Ti4Ir2B3C2 (0001) (space group #164) / r2SCAN / surface energy 2.09 J/m2